At the r²SCAN level, the (10-11) surface of Ni3Cu in P-6m2 (ending in Cu over Ni) shows an electron work function of 4.8 eV.
According to r²SCAN, the (010) surface plane of GaY₃O₆ in Cmc2₁ (top layer 2 O, then O and 3 Y) has an E_surf of 1.9 J m-2.
According to r²SCAN, the (100) surface plane of L10 ZnPd (top layer Zn, then Pd) has an electron work function of 3.4 eV.
At the r²SCAN level, the (0001) surface plane of Ni2In-type NiMnGe (top layer Mn, then NiGe and, on the other side, top layer NiGe, then Mn) shows a mean E_surf of 1.26 J m-2 and an azimuthally averaged mean surface stress (tensile > 0) of 1.3 N/m.